DFT results

When monoclinic MgBeSnPbAs₄ (space group C2) (I4̄ atomic arrangement) is calculated with DFT-HSE06, the calculated band gap is 0.86 eV.